DFT results

Within r2SCAN-D4//ωB97X-D3(BJ), dissociative ionization of gaseous MoO₂Cl(OH) by electron impact to give MoO₂Cl + OH⁺ + 2 e⁻ (remark: not checked against measurements) is found to have a thermochemical threshold energy at 0 K of 17.66 eV.
Within binary-encounter-Bethe (BEB) theory on Hartree-Fock orbitals with an ωB97M-V threshold, gaseous IrMe(CO)4 (name: tetracarbonyl(methyl)iridium) (remark: not checked against measurements; Hartree-Fock's electronic state may differ from DFT's) is found to have a total electron-impact ionization cross section at 70 eV of 17.9 Å², a total electron-impact ionization cross section at 100 eV of 18.2 Å², a total electron-impact ionization cross section at 200 eV of 15.4 Å², a total electron-impact ionization cross section at 500 eV of 9.48 Å² and a total electron-impact ionization cross section at 1000 eV of 5.87 Å².
Within ωB97X-D3(BJ), gaseous W(O)H2 (name: dihydridooxotungsten) is found to have a zero-point energy of 0.404 eV.
Within r2SCAN+rVV10//rev-vdW-DF2, the reaction MoO(Cp)* → Mo(Cp)* + O* on Mo(110) (remark: the same calculation in rev-vdW-DF2 missed its lab check; the barrier may be too low, as DFT didn't follow the whole path) is found to have an activation barrier from the adsorbed reactant of 0.56 eV.
An In atom (bonded to 6 O; to 5 O without the defect; 3.20 Å from the defect) at interstitial H (charge -1; as a hydroxyl; nearest metals Ga at 2.4 Å, In at 2.5 Å, In at 2.7 Å, In at 2.9 Å and In at 3.1 Å) in non-crystalline InGaZnO₄ was studied in r2SCAN meta-GGA (remark: such values missed their lab check, which had only other elements; a learned potential made the glass; metals trap two of the electrons, and in HSE06 such forms are almost never as stable as charge +1; includes a lasting rearrangement of the glass), where its quadrupole coupling C_Q of ¹¹⁵In equals -216 MHz and its field-gradient asymmetry η equals 0.56.
Within PBE0-D3(BJ)//ωB97X-D3(BJ), the gas-phase abstraction Nb((CH3)3CN)(N(CH3)2)3 + H → Nb((CH3)3CN)(CH3NCH2)(N(CH3)2)2 + H2 (remark: the same calculation in ωB97M-V missed its lab check on activation energies) is found to have an activation enthalpy at 298 K (from separated reactants, doublet path) of -2.2 kJ/mol.
SiH2Cl adsorbed on Si-terminated HfSi(210) (axes b < c < a) was studied in r2SCAN+rVV10//rev-vdW-DF2 (remark: the same calculation in rev-vdW-DF2 missed its lab check), where its formation energy (against SiH4(g), HCl(g) and H2(g)) equals -2.11 eV.
Nb on Ge's site in diamond-cubic Ge (Fd-3m) was studied in HSE06 hybrid DFT (remark: an unsure finite-size correction; a charge may not be stable; this method missed its lab check on levels), where its zero phonon line (hole capture at charge -1) equals 0.45 eV.